{"formula": "amorphous WO3 with 4.1 OH per nm² (a model of tungsten's native oxide), carrying the product of Ru(PhEt)(Et-chd) → Ru(PhEt)* + Et-chd", "case": "reaction Ru(PhEt)* + H2 → RuH(PhEt)* + H* (with that H on an atom that held the fragment), lateral cell area: 1.46 nm²", "xc": "optB88-vdW//r2SCAN+rVV10", "remark": "not checked against measurements; a lower path may exist; its electronic state is in doubt; one patch of a glass that a learned potential made; the precursor's own reaction is doubtful", "activation barrier (from the adsorbed state) [eV]": 0.49, "transition-state energy (relative to the separated reactants) [eV]": 0.35}
{"formula": "a-HfO2 (6.7 OH/nm²)", "case": "tris(cyclopentadienyl)lanthanum adsorbed on a full inhibitor layer of butanethiol (bound by BuSH + OH* → C4H9S* + H2O; 3.3 per nm²), lateral cell area: 1.19 nm²", "xc": "HSE06-D3(BJ)//r2SCAN+rVV10", "remark": "not checked against measurements; includes a rearrangement of the surface; one patch of a glass that a learned potential made", "molecular adsorption energy (negative if bound) [eV]": -1.20}
{"formula": "clean W(110) surface", "case": "Mo(CO)6 adsorbed on a full inhibitor layer of aniline (bound by aniline → C6H6N* + ½ H2; 2.7 per nm²), less one molecule per cell,, lateral cell area: 1.48 nm²", "xc": "transition-state theory on optB88-vdW//r2SCAN+rVV10", "remark": "not checked against measurements; with estimated vibrations", "log10 of the rate constant of molecular desorption in s⁻¹ (150 °C)": 11.3, "log10 of the rate constant of molecular desorption in s⁻¹ (250 °C)": 12.9}
{"formula": "methylated amorphous SiO2 with 2.8 Si-CH3/nm² and 1.4 OH/nm² (model of SiOCH)", "case": "reaction [C2H3O2]* + Ru(C6H6)(chd) → [C2H3O2]Ru(C6H6)* + chd (Ru(C6H6)(chd) = (benzene)(1,3-cyclohexadiene)ruthenium) at a full inhibitor layer of acetic acid (bound by AcOH + OH* → C2H3O2* + H2O; 0.7 per nm²), A = 1.45 nm², P = 10 Pa", "xc": "transition-state theory on optB88-vdW//r2SCAN+rVV10", "remark": "not checked against measurements; from a constrained structure, not a true saddle; one patch of a glass that a learned potential made; the products lie above the transition state; the separated products may be too high; the slab may have a lower form; with estimated vibrations", "log10 of the net rate per site in s⁻¹, ignoring competing reactions (150 °C)": -30.6, "log10 of the net rate per site in s⁻¹, ignoring competing reactions (250 °C)": -24.1, "log10 of the net rate per site in s⁻¹, ignoring competing reactions (350 °C)": -20.1}
{"formula": "bare Cu(111)", "case": "reaction HfCp(NMe2)3 → C11H22HfN3* + H* (by C-H scission; HfCp(NMe2)3 = (cyclopentadienyl)tris(dimethylamido)hafnium) at a full inhibitor layer of butanoic acid (bound by nPrCOOH → C4H7O2* + ½ H2; 6.1 per nm²), less one molecule per cell,, 1.48 nm² cell", "xc": "r2SCAN+rVV10", "remark": "not checked against measurements; a higher saddle may lie on the way; an unconfirmed saddle; the inhibitors move aside, over an unknown barrier", "transition-state energy (relative to the separated reactants) [eV]": 2.11, "activation barrier (from the adsorbed state) [eV]": 2.72, "shift of the transition-state energy by the inhibitor (inhibited less uninhibited surface, each at its best site) [eV]": 2.76}
{"formula": "a-Si3N4 slab terminated by NH2 (4.3 nm⁻²) and NH (4.3 nm⁻²)", "case": "reaction N-H* + Hf(NMe2)4 → N-Hf(NMe2)3* + HNMe2 (Hf(NMe2)4 = tetrakis(dimethylamido)hafnium) at a full inhibitor layer of pinacolborane (bound by HBpin + H* → BC6H12O2* + H2; 1.7 per nm²), less one molecule per cell,, A = 1.16 nm², P = 10 Pa", "xc": "transition-state theory on ωB97M-V//r2SCAN+rVV10", "remark": "not checked against measurements; crowded by its periodic images; its edge-sharing tetrahedra may be unusually reactive; one patch of a glass that a learned potential made; the slab has a lower form; with estimated vibrations", "Arrhenius activation energy of the reaction from the adsorbed state (250 °C) [eV]": 0.33, "log10 of the rate constant of the reaction from the adsorbed state in s⁻¹ (250 °C)": 10.0}
{"formula": "pristine TiN(100)", "case": "full inhibitor layer of benzoic acid (bound by PhCOOH → C7H5O2* + ½ H2), 5.6 molecules per nm² in a 1.78 nm² surface cell", "xc": "r2SCAN+rVV10", "remark": "this method missed its lab check on layers' densities and losses; its electronic state is in doubt", "mean reaction energy per molecule [eV]": -2.64}
{"formula": "a-Al2O3 (7.2 OH/nm²)", "case": "reaction O-H* + WOCl4 → O-WOCl3* + HCl at a full inhibitor layer of aniline (bound by aniline + OH* → C6H6N* + H2O; 4.5 per nm²), A = 1.11 nm², P = 10 Pa", "xc": "transition-state theory on optB88-vdW//r2SCAN+rVV10", "remark": "not checked against measurements; from a constrained structure, not a true saddle; its electronic state is in doubt; one patch of a glass that a learned potential made; the slab has a lower form; with estimated vibrations", "log10 of the rate constant of the reaction from the adsorbed state in s⁻¹ (400 °C)": -19.2}
{"formula": "native oxide of molybdenum, modeled as amorphous MoO3 with 4.1 OH per nm²", "case": "reaction C2H3O2* + H2 → AcOH + H* at a full inhibitor layer of acetic acid (bound by AcOH + OH* → C2H3O2* + H2O; 4.1 per nm²), lateral cell area: 1.46 nm²", "xc": "rev-vdW-DF2//r2SCAN+rVV10", "remark": "r2SCAN+rVV10 missed its lab check on layers' densities and losses; one patch of a glass that a learned potential made; the reference surface relaxed to a lower form", "reaction energy (from the separated reactants to the separated products) [eV]": 0.89}
{"formula": "2×1 reconstruction of Si(100) with one NH2 and one H coadsorbed on each dimer and NH2 at the same end of every dimer in a row", "case": "reaction Si-H* + MoCl5 → Si-Cl* + MoHCl4 at a full inhibitor layer of butanethiol (bound by BuSH + NH2* → C4H9S* + NH3; 3.4 per nm²), less one molecule per cell,, A = 1.18 nm², P = 10 Pa", "xc": "transition-state theory on rev-vdW-DF2//r2SCAN+rVV10", "remark": "not checked against measurements; an electron may have moved between the precursor and the surface; with estimated vibrations", "log10 of the net rate per site in s⁻¹, ignoring competing reactions (250 °C)": 0.4, "log10 of the net rate per site in s⁻¹, ignoring competing reactions (400 °C)": 0.2, "log10 of the net rate per site in s⁻¹, ignoring competing reactions (550 °C)": 0.1}
{"formula": "clean Mo(110) surface", "case": "MoO2Cl2 adsorbed on a full inhibitor layer of CF3C2H4SH (bound by CF3C2H4SH → C3H4SF3* + ½ H2; 5.9 per nm²), less one molecule per cell,, A = 1.54 nm², P = 10 Pa", "xc": "transition-state theory on r2SCAN+rVV10", "remark": "not checked against measurements; it binds more strongly between the inhibitors; the reference layer relaxed to a lower form; with estimated vibrations", "log10 of the equilibrium fractional coverage by the intact molecule, ignoring reactions (400 °C)": -9.9}
{"formula": "bare Ru(0001)", "case": "reaction Ru(tmm)(CO)3 → C7H5O3Ru* + H* (by C-H scission; Ru(tmm)(CO)3 = tricarbonyl(trimethylenemethane)ruthenium) at a full inhibitor layer of p-toluidine (bound by toluidine → C7H8N* + ½ H2; 1.9 per nm²), 1.57 nm² cell, gas at 10 Pa", "xc": "transition-state theory on rev-vdW-DF2//r2SCAN+rVV10", "remark": "not checked against measurements; no path to this product was searched; the inhibitors move aside, over an unknown barrier; with estimated vibrations", "log10 of the reverse rate constant in s⁻¹ (250 °C)": -12.3}
{"formula": "bare W2N(001) isostructural with tetragonal β-Mo2N", "case": "bis(ethylcyclopentadienyl)ruthenium adsorbed, lateral cell area: 1.46 nm²", "xc": "transition-state theory on rev-vdW-DF2//r2SCAN+rVV10", "remark": "not checked against measurements; crowded by its periodic images; its electronic state is in doubt; the adsorbed molecule has a nearly broken bond; the slab has a lower form", "Arrhenius activation energy of molecular desorption (250 °C) [eV]": 3.79, "log10 of the rate constant of molecular desorption in s⁻¹ (150 °C)": -25.4, "log10 of the rate constant of molecular desorption in s⁻¹ (250 °C)": -16.8, "log10 of the rate constant of molecular desorption in s⁻¹ (350 °C)": -10.9, "log10 of the rate constant of molecular desorption in s⁻¹ (450 °C)": -6.7}
{"formula": "Si0.5Ge0.5(100)-(2×1), with one H on each dimer atom", "case": "GeCl4 adsorbed, 1.22 nm² cell", "xc": "transition-state theory on ωB97M-V//r2SCAN+rVV10", "remark": "not checked against measurements; one random arrangement of the alloy", "log10 of the rate constant of molecular desorption in s⁻¹ (150 °C)": 11.5, "log10 of the rate constant of molecular desorption in s⁻¹ (250 °C)": 12.4, "log10 of the rate constant of molecular desorption in s⁻¹ (350 °C)": 12.9}